First-principles data

## clean Mo(110), surface Mo atom (bonded to 10 Mo, and to Ni and C of the adsorbate; 0.1 Å above the adsorbate-free surface's top heavy atom) beside reacted NiCp2 (split into C10H9Ni (on Mo) and H (on Mo)), coverage 0.89 per nm²
PBEsol ΔSCF on r²SCAN+rVV10 geometries results
remark: its lab check passed, but had no case like this; other products may be lower
core-level Mo 3d5/2 binding energy (from the Fermi level, calibrated to one measured line): 227.84 eV
core-level Mo 3d5/2 binding-energy shift (relative to the substrate's own line): -0.06 eV

## OH-terminated anatase TiO2(001) (4.7 terminal OH nm⁻²), Mo atom (bonded to O and 4 Cl, and to O of the surface) of intact adsorbed MoOCl4, coverage 0.78 per nm²
HSE06 ΔSCF on r²SCAN+rVV10 geometries results
remark: its lab check passed, but had no case like this; the real surface's full reconstruction is left out; its calibration, in a metal, may not carry over; less sure, as electrons probably drifted into a level that the hole pulls down; functionals disagree widely; less sure for a transition metal in a compound
core-level Mo 3d5/2 binding energy (from the vacuum level of the adsorbate-free surface, calibrated to one measured line): 239.55 eV

## AlN(10-10), with one F on each top Al and one H on each top N, Mo atom (bonded to 2 O and 2 Cl, and to 2 F of the surface) of intact adsorbed MoO2Cl2, coverage 1.08 per nm²
HSE06 ΔSCF on r²SCAN+rVV10 geometries results
remark: its lab check passed, but had no case like this; its calibration, in a metal, may not carry over; functionals disagree widely; less sure for a transition metal in a compound
core-level Mo 3d5/2 binding energy (from the vacuum level of the adsorbate-free surface, calibrated to one measured line): 239.19 eV

## Mo(110)/amorphous Al2O3/Mo(110) with an excess of 6.2 O atoms nm⁻², Mo atom (bonded to 1 H at 1.89 Å and 8 Mo at 2.62 to 3.19 Å; bonded to the added H; in the electrode's outer plane) at H on O's site (1.0 Å outside the electrode's outer plane) in a stack
r²SCAN ΔSCF results
remark: atoms' shifts narrowly missed their lab check; one small model of the interface; the stack has a lower, rebuilt form
core-level Mo 3d5/2 binding energy (from the Fermi level, calibrated to one measured line): 227.99 eV
core-level Mo 3d binding-energy shift (relative to the mean line inside the electrode without the defect): -0.07 eV